Calculated properties

| compound | space group | functional | result |
|---|---|---|---|
| Gd2PoS2 | P-3m1 | r2SCAN+rVV10 | mean combined spin moment of each Gd atom and the polarization it induces 7 Bohr magnetons |
| SrPd5 | P6/mmm | r2SCAN meta-GGA | 450 nm reflectance 57 %; 550 nm reflectance 60 %; 633 nm reflectance 62 %; 650 nm reflectance 63 % |
| Ba₂TaO₃N | Cmcm | r2SCAN meta-GGA | average partial charge on barium by Bader partitioning 1.52 e; average partial charge on tantalum by Bader partitioning 2.80 e; average partial charge on oxygen by Bader partitioning -1.40 e; average partial charge on nitrogen by Bader partitioning -1.65 e |
| C₈H₂₁O₄PS | P1̄ | r2SCAN+rVV10 shifted to the HSE06 gap | direct absorption onset at α = 1 μm⁻¹ 7.95 eV; calculated onset–gap separation (E_onset − E_gap) 0.82 eV; direct absorption onset at α = 10 μm⁻¹ 8.92 eV; α at 589 nm (direct transitions only) 0.00 per μm; theoretical maximum power conversion efficiency of a 0.5 μm thick solar cell from direct absorption 0.0 % |
| Hf₂MoPd | Fm3̄m | r2SCAN meta-GGA | density of states at the Fermi level with spin-orbit coupling 0.39 per eV per atom |
| BaHfWN₄ | P2₁/m | r2SCAN meta-GGA | splitting of the top two valence bands 0.34 eV |
| BiAlCl₆ | P2₁/c | r2SCAN shifted to the HSE06 gap + spin-orbit coupling | n_∞ 1.87; high-frequency dielectric constant 3.51; refractive index at a wavelength of 589 nm 1.93; optical birefringence (λ → ∞) 0.053; optical birefringence at 589 nm 0.066; Abbe number 20 |
| BaCu₂Au₃ | P6/mmm | r2SCAN meta-GGA | interband contribution to ε_2 at 3 eV 7.6; interband contribution to ε_2 at 5 eV 4.2 |